{"formula": "rhombohedral HfTaCa2O6", "sg": "R3", "xc": "AM05", "density of states within about 0.2 eV of the Fermi energy [states/eV per atom]": 0.301}
{"formula": "orthorhombic PtSr2CdO5", "sg": "Immm", "xc": "DFT (r2SCAN)", "enthalpy of formation [eV atom⁻¹]": -1.70}
{"formula": "C2N4O4Te3", "sg": "C2/c", "xc": "r²SCAN+D3(BJ)", "calculated minimum direct energy gap [eV]": 0.759}
{"formula": "orthorhombic GeSeTe", "sg": "Immm", "case": "at 3 GPa", "xc": "HSE06+D3(BJ)", "average volume per atom [Å3/atom]": 26.5}
{"formula": "D022 Al3V", "xc": "DFT (LDA)", "density of states within about 0.2 eV of the Fermi energy [states/eV per atom]": 0.248, "average band velocity magnitude at EF [10⁵ m/s]": 2.099}
{"formula": "orthorhombic Al2PtPdSc4", "sg": "Pmm2", "xc": "DFT (r2SCAN)", "average volume per atom [Å3/atom]": 19.5}
{"formula": "monoclinic SnCu4GeTe6", "sg": "Cm", "case": "+1% uniaxial strain along [010]", "xc": "DFT (r2SCAN)", "lattice constant a [Å]": 7.371, "length of lattice vector b [Å]": 12.96, "c lattice constant [Å]": 7.370, "crystal density [g/cm³]": 6.012, "avg. NN distance rNN [Å]": 2.588, "minimum first-shell distance around Sn [Å]": 2.773}
{"formula": "cubic CaRbH3", "sg": "Pm-3m", "case": "+1.6% biaxial strain in the (001) plane", "xc": "DFT (r2SCAN)", "calculated minimum direct energy gap [eV]": 3.768}
{"formula": "orthorhombic WV2O8", "sg": "Cmm2", "case": "-0.5% biaxial strain in the (001) plane", "xc": "DFT (PBEsol)", "hole effective mass (harmonic mean over directions) [m0]": 1.832, "strain energy Es [meV atom⁻¹]": 0.859, "avg. in-plane stress (+ = tension) [GPa]": -1.979}
{"formula": "rhombohedral Ga3In2N3Sb2", "sg": "R3m", "xc": "DFT (r2SCAN)", "enthalpy of formation [eV atom⁻¹]": -0.10}
{"formula": "orthorhombic Al2GaAu2", "sg": "Cmc2_1", "xc": "SevenNet-l3i5 (machine-learned potential)", "remark": "doubtful: it relaxed to a cell whose proportions differ from the given one's by over 8%; without LO-TO splitting", "highest-frequency Γ mode without LO–TO splitting [cm-1]": 269}
{"formula": "rhombohedral TiSe2", "sg": "R-3m", "case": "+1.6% biaxial strain in the (0001) plane", "xc": "r²SCAN+D3(BJ)", "average band velocity magnitude at EF [10⁵ m/s]": 3.055, "strain energy Es [meV atom⁻¹]": 4.614, "avg. in-plane stress (+ = tension) [GPa]": 2.145}
{"formula": "Li2MnCl4", "sg": "I-42m", "xc": "DD-r²SCANH", "highest spin magnetic moment among all atomic sites [μB]": 4.576}
{"formula": "tetragonal Ga2Co4TaMg", "sg": "P4/mmm", "case": "+0.75% uniaxial strain along [110]", "xc": "DFT (r2SCAN)", "mean strain normal to the load axis [%]": -0.264}
{"formula": "orthorhombic Zn4Sr2Ba", "sg": "Immm", "xc": "DFT (PBEsol)", "enthalpy of formation [eV atom⁻¹]": -0.16}
{"formula": "tetragonal GaAlAu10Sr2", "sg": "P-4m2", "case": "-2% uniaxial strain along [001]", "xc": "DFT (PBEsol)", "remark": "doubtful", "strain energy Es [meV atom⁻¹]": 3.942}
{"formula": "monoclinic CuLi2PS4", "sg": "Pc", "xc": "LC-ωPBE", "calculated minimum direct energy gap [eV]": 8.418}
{"formula": "trigonal Pt2Ti2VS10", "sg": "P-3m1", "xc": "SCAN+rVV10", "density of states within about 0.4 eV of the Fermi energy [states/eV per atom]": 0.236, "spin polarisation near the Fermi level [%]": 51.14, "highest spin magnetic moment among all atomic sites [μB]": 1.274}
{"formula": "orthorhombic TaLu2N3O", "sg": "Immm", "xc": "hybrid DFT (HSE06)", "calculated minimum direct energy gap [eV]": 1.212, "hole effective mass (harmonic mean over directions) [m0]": 0.281}
{"formula": "trigonal AlGa4InN6", "sg": "P3", "xc": "GFN1-xTB (tight binding)", "softest optical mode frequency at q = 0 (negative if unstable) [cm-1]": 87.87}
{"formula": "SrCaF4", "sg": "P4/mmm", "case": "-3% biaxial strain in the (001) plane, other dimensions held", "xc": "DD-RSH-CAM", "calculated minimum direct energy gap [eV]": 13.42}
{"formula": "tetragonal Al3GaPd4La2", "sg": "P-4m2", "xc": "mBEEF", "enthalpy of formation [eV atom⁻¹]": -0.99}
{"formula": "Sn3Se4", "sg": "C2/m", "case": "-3% biaxial strain in the (001) plane, other dimensions held", "xc": "DFT (r2SCAN)", "avg. NN distance rNN [Å]": 2.771, "minimum first-shell distance around Se [Å]": 2.745, "longest Se–X distance (X = first-shell neighbor) [Å]": 2.990}
{"formula": "tetragonal Cd2SnS2Se", "sg": "I4mm", "case": "+1.5% biaxial strain in the (110) plane", "xc": "hybrid DFT (HSE06)", "calculated electronic band gap [eV]": 0.00}